Computed values

* Pt2Si (I4/mmm), +1% biaxial strain in the (001) plane, other dimensions held: PBE electronic density of states near the Fermi level (within about 0.2 eV) 0.281 states/eV per atom, average electron speed at the Fermi level 9.519 10⁵ m/s, strain-induced change in total energy 4.776 meV per atom, average in-plane normal stress (+ tensile, − compressive) 4.639 GPa
* NiCo2Si6 (I4/mmm, No. 139), biaxial ε_∥ = +1.2%, (001) plane: r2SCAN electronic density of states near the Fermi level (within about 0.2 eV) 0.224 states/eV per atom, strain-induced change in total energy 2.751 meV per atom, average in-plane normal stress (+ tensile, − compressive) 2.834 GPa
* CoSnH3 (Cmcm): r²SCAN+rVV10 electronic density of states near the Fermi level (within about 0.2 eV) 0.372 states/eV per atom
* CuCd2GeO4 (Cm, No. 8): PBE electronic density of states near the Fermi level (within about 0.2 eV) 0.311 states/eV per atom
* MgAuGa (P-62m), -1% biaxial strain in the (11-20) plane: PBEsol electronic density of states near the Fermi level (within about 0.2 eV) 0.271 states/eV per atom, strain-induced change in total energy 1.501 meV per atom, average in-plane normal stress (+ tensile, − compressive) -1.326 GPa
* Sn2NiAg5 (Pmm2, No. 25): LDA electronic density of states near the Fermi level (within about 0.2 eV) 0.333 states/eV per atom
* ordered Ta0.5Nb0.5N (Imm2, No. 44), biaxial ε_∥ = -1%, (100) plane: PW91 electronic density of states near the Fermi level (within about 0.2 eV) 0.071 states/eV per atom, strain-induced change in total energy 5.179 meV per atom, average in-plane normal stress (+ tensile, − compressive) -7.645 GPa
* AgAuSb (P4/nmm, No. 129), with the lattice vectors of AuCuSb: LDA electronic density of states near the Fermi level (within about 0.2 eV) 0.290 states/eV per atom